DFT results

At the DFT-r2SCAN level, near-interface Si dangling bond (N3 backbonds) + SH, Si<sub>3</sub>N<sub>4</sub> on polar GaN (a-Si<sub>3</sub>N<sub>4</sub>/GaN(000-1) N-face, interface 2, 5.1 Å into the a-Si<sub>3</sub>N<sub>4</sub>) (remark: one site in one model; a metastable level in HSE06; a lower structure may be missing; the passivant also bonds to other atoms; its rebonding leaves an atom further out short of a bond; the defect moves or rebonds away from this site; the carrier is trapped on other atoms nearby; its depth differs with its charge; the same calculation in HSE06 missed its lab check) shows a transition level above valence band of GaN (+2/+1) of 1.97 eV.